DFT results

Crystal & Space group & Method & Logarithmically averaged phonon energy ħω_log including SOC [meV] & Clean-limit London penetration depth with spin-orbit coupling [nm] & Intrinsic coherence length ξ$_0$ (SOC included) [nm] & Spread of SC gap Δ(k) over the FS (w/ SOC) [%] & Product λ⟨ω²⟩ of EPC constant and mean square phonon frequency (SOC included) [meV²] \\
\hline
monoclinic Ta$_2$Te$_2$S & #11 & PBEsol & 12.2 & 128 & 208 & 81 & 180 \\